GGA-PBEsol predicts that AlCo5NbTi in P4/mmm has an average DOS within approximately ±0.4 eV of the Fermi level of 0.618 states/eV per atom, a spin polarization ratio near the Fermi energy of -20.19 % and a largest local magnetic moment (spin contribution) of 0.493 μB.